Computed values

HSE06+D3 predicts that CaPb2O3 in Pnma has a formation energy from the elements of -1.7 eV/atom.

r²SCAN predicts that dizirconium silicide in I4/mcm has a proportion of the positive part of the thermal expansion coefficient α at 300 K cancelled by phonons with Grüneisen parameter γ < 0, from the r2SCAN functional of 0.00 %, an αV/3 at 300 K (r2SCAN, full QHA) of 7.3 ppm/K and an abs(mean αL − 21 × 10⁻⁶/K) at 300 K (r²SCAN) of 13.9 ppm/K.